Computed values

gas-phase dissociation GeMe3(NC4H8)⁺ → GeMe3 + NC4H8⁺ (rearranged), ligand: pyrrolidino by ωB97M-V//ωB97X-D3(BJ) (remark: not checked against measurements) → dissociation energy (T = 0 K) 1.43 eV
gaseous InMe3(PH3)⁻, doublet, in loosely held pieces, anion of: trimethyl(phosphine)indium by ωB97X-D3(BJ) → In-C distance (min.) 2.230 Å, In–P distance 4.165 Å